gas-phase reaction WF6 + Si(OH)(OSiH3)3 → W(OSi(OSiH3)3)F5 + HF, second reactant: a molecular model of a lone silanol; surface modeled: silica / ωB97X-D3(BJ) / entropy change of the reaction at 298 K and 1 bar -36.1 J/(mol K) / ZPE contribution to the enthalpy of reaction -4.5 kJ mol⁻¹
barium-doped ZrO2 in the polar Pca2_1 phase, Ba on 9.38% of cation sites with compensating V_O on 4.69% of O sites, stress-free, one quasi-random Zr29Ba3O61 cell / LDA (remark: not checked against measurements; the polar phase is strongly distorted) / direction-averaged optical permittivity 5.35
decomposition of chemisorbed or physisorbed NH2NH to surface-bound NHNH and H on Hf/N-terminated HfN(100) / rev-vdW-DF2 (remark: this method missed its lab check; the program warned about an electronic state) / activation energy from the adsorbed reactant 1.02 eV
interstitial Cl in amorphous InGaZnO4, Fermi level at the conduction band minimum, against ½Cl2 / HSE06 (remark: a learned potential made the glass; not checked against measurements) / site-to-site variation (standard deviation) of ΔHf for the defect with charge -1 0.48 eV
bixbyite Y2O3, O_i, charge -1, spin 1/2, about C1 symmetry, nucleus: O with 4 Y at 2.24 to 2.34 Å and 1 O at 2.29 Å, 2.29 Å from the atom with the most spin / HSE06 (remark: this charge is never the stable one) / smallest-magnitude principal value of the ¹⁷O hyperfine tensor -12.7 MHz / ¹⁷O A-tensor eigenvalue of intermediate magnitude -13.2 MHz / principal component of A(¹⁷O) with the largest absolute value -141 MHz / core correction A1c to the ¹⁷O Fermi-contact hyperfine coupling 36.7 MHz
SiO2 on Si(001) (model 3), Si dangling bond (backed by three Si, a model of the Pb1 centre) near the interface, 1.1 Å into the Si from interface 1 / HSE06 (remark: one site in one model; this method failed its lab check) / ε(+1/0) − E_VBM, Si 0.12 eV / ε(0/-1) − E_VBM, Si 1.08 eV
t-phase HfO2 (P42/nmc) with 18.8% Cr (cation-site basis) and 4.69% compensating O vacancies (O-site basis), stress-free, one quasi-random Hf26Cr6O61 cell / r²SCAN (remark: not checked against measurements; the tetragonal cell is distorted, and is tetragonal only on average) / direction-averaged optical permittivity 4.86
He–Al pair (neutral atoms, isolated), lowest electronic state found, spin-unrestricted / scalar-relativistic r2SCAN / spin-squared expectation value ⟨S²⟩ at 0.05 Å 3.75 / spin-squared expectation value ⟨S²⟩ at 0.07 Å 3.75 / spin-squared expectation value ⟨S²⟩ at 0.1 Å 3.75 / spin-squared expectation value ⟨S²⟩ at 0.125 Å 3.75 / spin-squared expectation value ⟨S²⟩ at 0.15 Å 3.75 / spin-squared expectation value ⟨S²⟩ at 0.2 Å 3.75
dissociation of SiCl2OCH(CH2N(CH3)2)(CH3)* into dmap* and SiCl2* on the Ni-terminated δ-Ni2Si(100) surface (axes b < a < c), dmap: 1-dimethylamino-2-propoxide / optB88-vdW//rev-vdW-DF2 (remark: the same calculation in rev-vdW-DF2 missed its lab check; the barrier may be too low, as DFT didn't follow the whole path) / activation energy from the adsorbed reactant 1.16 eV
monoclinic HfO2, S_O, on the O site with 3 Hf neighbours at a mean 2.08 Å, net spin 0 μB at charge +8 and 1 μB at charge +7 / r²SCAN (remark: it has rearranged away from the named sites; the same atoms are lower as another defect; one charge is never the lowest (negative U); an unsure charge correction; one vibration describes it poorly; from an extrapolated curve; such values missed their lab check) / mean number of phonons emitted (Huang–Rhys factor) on relaxing in charge state +8 from the charge +7 geometry 85
gaseous SiI, name: iodosilylidyne radical / ωB97X-D3(BJ) / net Hirshfeld charge on the Si atom 0.09 e / net Hirshfeld charge on the I atom -0.09 e / Hirshfeld spin population on the Si atom 0.87 / Hirshfeld spin population on the I atom 0.13
gaseous TaMe, name: methyltantalum / PBE0-D3(BJ)//ωB97X-D3(BJ) / electronic energy of the quintet relative to the triplet 0.07 eV
interstitial H in amorphous In-Ga oxide (In:Ga = 1:5), 180-atom sample no. 2, Fermi level at the conduction band minimum, against ½H2 / DD-PBE0 (remark: a learned potential made the glass; not checked against measurements) / formation energy of the energetically most favourable site, charge +1 0.04 eV / formation energy at the most stable site in charge state -1 (hydride only at charge -1) -0.11 eV
a-SiCN:H (21 at.% H, Si46N32C26H28), reaction Si-C + HF → Si-F + H-C of one molecule with one Si-C bond, at one 1.88 Å bond picked as typical, with the attacked Si bonded to 4 C, and the leaving C to 1 H and 3 Si at angles of 92°, 113° and 137° to the bond / r2SCAN on r2SCAN+rVV10 geometries (remark: barely checked against measurements; the glass is a bond-switching model; this glass's gap and easiest reactions may be those of defects; probably about 0.2 eV too low, to judge by coupled cluster on molecules; the highest of 2 saddles) / ETS (vs. free gas + empty glass) 1.01 eV / E_act with respect to the molecule's most favorable state next to the bond 0.97 eV
amorphous oxide of In and Ga in the atomic ratio 1:1, O atom (bonded to 3 In and 1 Ga; 3.93 Å from the defect) at an O vacancy holding one H (charge -1; as H on metal; the missing O was bonded to 1 In and 2 Ga; nearest metals Ga at 1.9 Å, Ga at 2.0 Å, In at 2.2 Å, In at 3.1 Å and Ga at 3.2 Å) / HSE06 on r2SCAN geometries (remark: such values missed their lab check; a learned potential made the glass; it may ionize in a larger cell; metals trap two of the electrons, and in HSE06 such forms are almost never as stable as charge +1) / C_Q (e²qQ/h) of ¹⁷O -2.74 MHz
amorphous SiOCN network in which 11% of the atoms are hydrogen (simulation cell Si40O40N18C10H14), reaction Si-N + NH3 → Si-NH2 + H-N of one molecule with one Si-N bond, at one 1.77 Å bond picked as typical, with the attacked Si bonded to 1 O and 3 N, and the leaving N to 3 Si at angles of 119° and 122° to the bond, before the molecule comes / r2SCAN+rVV10 (remark: the glass is a bond-switching model) / Bader atomic charge Q of the attacked silicon centre 3.12 e / Bader charge on the leaving N atom -2.30 e
the gas-phase dissociation Mo(NtBu)Me → Mo(NtBu) + CH3 / B2GP-PLYP-D3(BJ)//ωB97X-D3(BJ) (remark: not checked against measurements; a ground state's spin is unsure; spin-contaminated) / BDE(0 K) 2.83 eV
a-Al2O3 with F coverage of 7.2 nm⁻², surface Al atom (bonded to F and 4 O, and to O of the adsorbate; 1.8 Å below the adsorbate-free surface's top heavy atom) beside intact adsorbed MeOH, coverage 0.90 per nm² / r2SCAN ΔSCF on r2SCAN+rVV10 geometries (remark: its lab check passed, but had no case like this; one small patch, and a learned potential made the glass; the surface is metastable, as it has a lower form; its calibration, in a metal, may not carry over) / Al 2p3/2 XPS peak position on a binding-energy scale zeroed at the adsorbate-free surface's vacuum level and calibrated with one measured line 81.92 eV
(CH3)2AlCl adsorbed on unterminated Ru(10-10), coverage 1.09 per nm², intact / rev-vdW-DF2 (remark: the same calculation in r2SCAN+rVV10 missed its lab check; at best metastable, as a reacted form is lower in r2SCAN+rVV10) / E_ads (vs. ½ [AlMe2Cl]2) -2.02 eV
dissociative electron attachment to gas-phase HfBr yielding Br⁻ and Hf / r2SCAN-D4//ωB97X-D3(BJ) (remark: not checked against measurements; an atom's spin-orbit lowering may be too small) / thermodynamic threshold energy at 0 K 1.09 eV
amorphous Ga2O3, O atom (neighbours Ga at 1.82 Å (which has 4 O), Ga at 1.92 Å (5 O), Ga at 1.98 Å (4 O); 2.71 Å from the defect) at an O vacancy holding one H (charge +1; as H on metal; the missing O was bonded to 3 Ga; nearest metals Ga at 1.8 Å, Ga at 2.0 Å, Ga at 2.9 Å, Ga at 3.0 Å and Ga at 3.4 Å) / LAK ΔSCF on r2SCAN geometries (remark: not checked against measurements; a learned potential made the glass; without the cell's charged background, about 0.2 eV higher per unit of positive charge) / ΔEB(O 1s) with respect to the pristine-film O average 0.12 eV
interstitially incorporated Mg in amorphous Al2SiO5, charge 0, mean over cells' lowest sites / r²SCAN (remark: not checked against measurements; a learned potential made the glass) / solution energy relative to bulk Mg -0.21 eV / solution energy relative to a free Mg atom -1.92 eV
amorphous oxide of Ga and Zn in the atomic ratio 5:1, O atom (bonded to 3 Ga; 2.66 Å from the defect) at an O vacancy holding two H (charge 0; as two H on metals; the missing O was bonded to 3 Ga; nearest metals Ga at 1.6 Å, Ga at 2.0 Å, Ga at 2.1 Å, Ga at 3.5 Å and Ga at 3.5 Å) / r²SCAN (remark: not checked against measurements; a learned potential made the glass; with the core hole its sign may differ) / initial-state chemical shift of the O 1s binding energy from its mean in the defect-free film -0.09 eV / initial-state oxygen 1s core-electron binding energy minus that of the same atom without the defect -0.11 eV
dissociation step *CH3C(C)NH → *CH3CNH + *C on the (111) facet of Rh / RPBE//rev-vdW-DF2 / activation energy from the adsorbed reactant 0.90 eV
Er-substituted wurtzite GaN (4.17% cation-site substitution), stress-free, one quasi-random Ga46Er2N48 cell / r²SCAN (remark: not checked against measurements) / squared thickness-mode coupling factor k_t² 1.9 %
cubic BAs (space group F-43m), Ti_B, neutral, 1 unpaired electron, Ti relaxed off the site, like an interstitial beside a vacancy, 1e20 defects/cm³ / PBEsol (partly with r2SCAN force constants) + T-matrix and Boltzmann transport (remark: the same calculation in r2SCAN missed its lab check; leaves out scattering by the defect's spin or reorientation; rough, as its electronic state depends on the k-points; sensitive to a small gap between the defect's levels) / κph at 300 K for a 20 nm phonon-boundary scattering length 13.1 W m-1 K-1 / κph at 300 K for a 100 nm phonon-boundary scattering length 23.8 W m-1 K-1 / κph at 300 K for a 1000 nm phonon-boundary scattering length 34.4 W m-1 K-1
the gas-phase reaction ZnH(NHtBu) → ZnH + NHtBu / PBE0-D3(BJ) (remark: not checked against measurements) / bond dissociation enthalpy (BDE) at 298 K 313.3 kJ mol⁻¹ / entropy change of the reaction at 298 K and 1 bar 157 J/(mol K)
4H-SiC, Fe_Si, in its lowest form at each charge / r²SCAN (remark: the spin is unsure; not checked against measurements) / algebraically smallest eigenvalue of Pij, the elastic dipole tensor, in the +1 charge state with EF at the valence-band edge (positive if the crystal expands) 1.0 eV / intermediate principal value of the elastic dipole tensor (positive = expansive) for charge state +1, Fermi level at the VBM 1.0 eV / P_max(q = +1, EF = E_VBM), largest eigenvalue of the elastic dipole tensor (positive = expansion) 5.0 eV
aqueous conversion of [Mg(C2H6O7P2)(H2O)4] (octahedral, singlet, ligand bound by 2 phosphoryl O, protonated at alcohol O and phosphoryl O ×2) to [Mg(C2H6O7P2)(H2O)5] (octahedral, singlet, ligand bound by 1 phosphoryl O, protonated at alcohol O and phosphoryl O ×2), balanced by liquid water; ligand, in any protonation state: 1-hydroxyethane-1,1-diphosphonate / LC-ωPBE-D3(BJ)/SMD//B3LYP-D4 with no outer waters (remark: not checked against measurements) / standard Gibbs energy change (ΔG°, 25 °C) 7.0 kJ mol⁻¹
a-Si3N4 with 4.3 NH2/nm² and 4.3 NH/nm², reaction N-H* + MoO2Cl2 → N-MoO2Cl* + HCl at a full inhibitor layer of HCOOH (bound by HCOOH + NH2* → CHO2* + NH3; 4.3 per nm²), less one molecule per cell,, 1.16 nm² cell, gas at 10 Pa / transition-state theory on r2SCAN+rVV10 (remark: not checked against measurements; its edge-sharing tetrahedra may be unusually reactive; one patch of a glass that a learned potential made; the slab has a lower form; with estimated vibrations) / log10 of the rate coefficient for desorption of the gaseous product in s⁻¹ at 400 °C 11.4 / log10 of the reactive sticking probability at 400 °C -4.5
gas-phase dissociative ionization e⁻ + SnMeF2 → SnMeF + F⁺ + 2 e⁻ / ωB97M-V//ωB97X-D3(BJ) (remark: not checked against measurements) / thermodynamic threshold energy at 0 K 20.98 eV
hydroxylated wurtzite ZnO(0001), with 5.6 bridging OH per nm², surface Zn atom (bonded to 3 O, and to F of the adsorbate; 1.5 Å below the adsorbate-free surface's top heavy atom) beside the adsorbed product of the step O-H* + WF6 → O-WF5* + HF, coverage 0.92 per nm² / r2SCAN ΔSCF on r2SCAN+rVV10 geometries (remark: its lab check passed, but had no case like this; the slab has an unscreened polarization field; the slab's own field lowers the top's lines by roughly 0.2 eV against the substrate's; its calibration, in a metal, may not carry over; the product may have lower forms) / Zn 2p3/2 XPS peak position on a binding-energy scale zeroed at the adsorbate-free surface's vacuum level and calibrated with one measured line 1024.21 eV